When a neutral Ar interstitial defect in trigonal RbNaPtF6 (space group P312) (pure-element reservoirs, 27-atom supercell) is calculated with GGA-PBEsol, the defect formation energy is 0.52 eV.
When a neutral Si self-interstitial in orthorhombic Sc2SiS (space group Cmcm) (pure-element reservoirs, 32-atom supercell) is calculated with PET-MAD-S 1.6 (machine-learned potential), the defect formation energy is 4.17 eV.
When a neutral vacant Cr site in cubic Rb3CrH6 (space group Fm-3m) (pure-element reservoirs, 40-atom supercell) is calculated with GGA-PBEsol, the defect formation energy is 2.35 eV.
When a neutral Sn vacancy in Ba4Sn2Bi5 (space group P-1) (33-atom cell, from the pure elements) is calculated with GGA-PBEsol, the defect formation energy is 0.68 eV.
We ran r2SCAN+rVV10 on a neutral Ni vacancy in MgScPdNi (space group F-43m) (32-atom cell, from the pure elements) and found that its defect formation energy is 0.70 eV.
When a neutral Be vacancy (10-fold site) in Be12W (space group I4/mmm) (52-atom cell, Be-rich) is calculated with r²SCAN, the defect formation energy is 1.62 eV.
When a neutral Pt-on-Ru antisite defect in tetragonal RuRhPt6 (space group P4/mmm) (pure-element reservoirs, 32-atom supercell) is calculated with GGA-PBEsol, the defect formation energy is -0.15 eV.
We ran rev-vdW-DF2 on a neutral vacant W site (next to 2 Mo and 6 Ta) in orthorhombic Ta5W6Mo (space group Immm) (pure-element reservoirs, 24-atom supercell) (remark: doubtful: it includes the strain energy of another functional's geometry) and found that its defect formation energy is 3.60 eV.
When a neutral Ti vacancy in Ti2Ir2Sn (space group P4/mbm) (30-atom cell, from the pure elements) is calculated with r2SCAN+SOC (remark: doubtful: it includes the strain energy of another functional's geometry), the defect formation energy is 3.94 eV.
When a neutral vacant Al site (site 1 of 3) in tetragonal AgAl6 (space group I4/mmm) (35-atom host supercell, Ag-rich regime) is calculated with MS-PBEl, the defect formation energy is 0.70 eV.
We ran PET-OMAD-S (machine-learned potential) on a neutral vacant Mg site in tetragonal MgPd2Ag (space group P4/mmm) (pure-element reservoirs, 32-atom supercell) and found that its defect formation energy is 3.19 eV.
When a neutral F vacancy (site 1 of 3) in CuZnF5 (space group C2/c) (28-atom cell, from the pure elements) is calculated with SevenNet-l3i5+D3(BJ) (machine-learned potential) (remark: not the ground state), the defect formation energy is 1.29 eV.
We ran HSE on a neutral H interstitial defect in rhombohedral La6Ir2PtNi (space group R3) (pure-element reservoirs, 30-atom supercell) (remark: doubtful: it includes the strain energy of another functional's geometry) and found that its defect formation energy is -0.56 eV.
We ran rVV10 on a neutral Te-on-S antisite defect (site 3 of 3) in orthorhombic Mo3ReS6Te2 (space group Pmm2) (pure-element reservoirs, 24-atom supercell) and found that its defect formation energy is 1.20 eV.
We ran PET-OMat-S (machine-learned potential) on a neutral vacant Al site (site 7 of 7) in rhombohedral Al7P6As (space group R3m) (pure-element reservoirs, 56-atom supercell) and found that its defect formation energy is 4.80 eV.
We ran GGA-PBEsol on a neutral vacant Rb site in trigonal RbK2I3 (space group P-3m1) (pure-element reservoirs, 24-atom supercell) and found that its defect formation energy is 4.31 eV.